DFT (PBE) gives Cs2BaZrS4 [P-3m1] (2 GPa) a relative volume variation of -6.426 %.
DFT (r2SCAN) predicts that ordered InGa0.5Al0.5S3 [P-6m2] (1.5 GPa) has a relative volume variation of -1.679 %.
DFT (LDA) gives Pb3AsPO8 [R3m] (8 GPa) a relative volume variation of -6.557 %.
DFT (PBEsol) gives ordered Ge0.5Si0.5O2 [P6_3mc] (10 GPa) a relative volume variation of -6.217 %.
DFT (PBE) predicts that VW4Si10 [I4/mmm] (4 GPa) has a relative volume variation of -1.835 %.
DFT (PBE) gives Ta3VS10 [P4mm] (3 GPa) a relative volume variation of -5.946 %.
PBE+D3(BJ) gives HfSSe [P-3m1] (at 2 GPa) a relative volume variation of -4.670 %.
DFT (PBEsol) gives 4H-SiC [P63mc] (at 6 GPa) a relative volume variation of -2.534 %.
r²SCAN+rVV10 predicts that Sn2SiC [R3m] (2 GPa) has a relative volume variation of -2.703 %.
DFT (PBE) gives BaCrSb2 [I4/mmm] (4 GPa) a relative volume variation of -8.043 %.
DFT (PBEsol) predicts that Hf2TiN2O [I4/mmm] (12 GPa) has a relative volume variation of -3.907 %.
DFT (PBE) gives Ba2BiNbO6 [P4/mmm] (1.5 GPa) a relative volume variation of -1.266 %.